First-principles data

Formula  Functional  Fluorine–hydrogen bond length in the adsorbate [angstrom]
HF adsorbed on the Rh (100) facet  rev-vdW-DF2  0.95